Within PBE0-D3(BJ)//ωB97X-D3(BJ), the gas-phase dissociative ionization e⁻ + Ir(hfac)(C2H4) → Ir(hfac) + C2H4⁺ + 2 e⁻ (hfac: hexafluoroacetylacetonato) (remark: not checked against measurements) is found to have a 0 K thermochemical limit for the reaction of 12.79 eV.
Within HSE06 on r2SCAN geometries, Ia-3 In2O3 with 9.5×10²⁰ Sn atoms/cm³ occupying 3.12% of the In positions (neutral impurity under periodic boundary conditions, site surrounded by 6 O, site-symmetry group -3, cell held at the undoped r2SCAN lattice, without spin-orbit coupling) (remark: not checked against measurements; another form is close in energy, and other methods may prefer it) is found to have a number of free electrons per dopant atom of 1.
The reaction NH3(g) + CH3* → NH2* + CH4(g) (exchange with a surface group; the molecule's H atom bonds to the surface group's C atom, and the rest of the molecule stays on the surface) at a surface In atom next to Ga on otherwise hydrogen-covered GaN(0001) surface (0.75 ML H coverage, H on an adjacent Ga, 1.05 nm² surface cell) was studied in r2SCAN+rVV10 (remark: not checked against measurements), where its energy barrier measured from the adsorbed state equals 1.46 eV, its ETS relative to separated reactants equals -0.46 eV and its reverse barrier from the adsorbed products equals 0.80 eV.
a-InGaZnO4 containing one V_O (mean of the samples) was studied in DD-PBE0 (remark: a learned potential made the glass; not checked against measurements), where its CTL (+2/0) depth from the CBM, most stable site at each charge equals 0.19 eV.